First-principles data

optB88-vdW//rev-vdW-DF2 predicts that Ir(CH2CHCH2)(ad) + O(ad) → Ir(ad) + CH2CH(CH2)O(ad) on Ir(100) (remark: the same calculation in rev-vdW-DF2 missed its lab check; the saddle is only one stage's, and another may be higher; DFT didn't follow the whole path; an earlier saddle may be higher) has an E_a relative to separately adsorbed reactants of 1.28 eV.